{"compound": "B3NP2", "space_group": "Imm2, #44", "system": "uniaxial strain ε = +3% along [010]", "method": "PBEsol", "average volume per atom [Å³ per atom]": 9.7}
{"compound": "Ti5Pt", "space_group": "Cmmm, #65", "method": "HSE06", "theoretical bandgap energy [eV]": 0.00}
{"compound": "Ti6Ga2As", "space_group": "P-62m", "method": "PBEsol", "average volume per atom [Å³ per atom]": 15.9}
{"compound": "Ni2PdSn", "space_group": "P6_3/mmc, #194", "method": "PET-OMat-S (machine-learned potential)", "C44 [GPa]": 25.63, "ν_VRH": 0.422, "polycrystalline longitudinal sound velocity [km/s]": 4.268, "aggregate shear-wave velocity V_S [km/s]": 1.571, "Debye characteristic temperature from elastic data [K]": 216.2}
{"compound": "Sc2PBi", "space_group": "P6_3/mmc, #194", "system": "1.5 GPa", "method": "LDA", "average volume per atom [Å³ per atom]": 20.6}
{"compound": "NbIrCo2", "space_group": "P4/mmm", "system": "-1.6% biaxial strain in the (110) plane", "method": "PBEsol", "lowest zone-center optical phonon frequency (negative if imaginary) [1/cm]": 159.2, "λ_e-ph": 0.250, "electron mean free path at 300 K [nm]": 9.663}
{"compound": "ScGaAl2N4", "space_group": "Pmm2, #25", "system": "(001) biaxial strain, ε = +2%", "method": "DD-RSH-CAM", "theoretical lowest direct band-gap energy E_dir [eV]": 4.601}
{"compound": "F", "space_group": "I4/m, #87", "method": "r2SCAN+D3(BJ)", "remark": "doubtful", "average volume per atom [Å³ per atom]": 15.8}
{"compound": "Mo2PtNi", "space_group": "Pmm2", "method": "BEEF-vdW", "theoretical bandgap energy [eV]": 0.00}
{"compound": "SrCaLi2P2", "space_group": "P-3m1, #164", "method": "PET-OMAD-S (machine-learned potential)", "Voigt–Reuss–Hill shear modulus [GPa]": 36.73, "aggregate Young's modulus Y (VRH) [GPa]": 87.45, "C11 [GPa]": 106.4, "C12 [GPa]": 22.61, "C13 [GPa]": 27.68, "C33 [GPa]": 64.38}
{"compound": "NiAs-type PtBi", "method": "LDA", "density of states within about 0.4 eV of the Fermi energy [states/eV per atom]": 0.484}
{"compound": "Ti3Mo2Pt", "space_group": "P4/mmm, #123", "system": "6 GPa", "method": "PET-OMat-S (machine-learned potential)", "remark": "without LO-TO splitting", "highest Γ-point phonon frequency [1/cm]": 289}